Computed values

InGaN2 (space group Pmc21), Mg on Ga's site, in equilibrium with the phases into which the crystal would decompose | r2SCAN with HSE06 band edges | defect formation energy at mid-gap 0.96 eV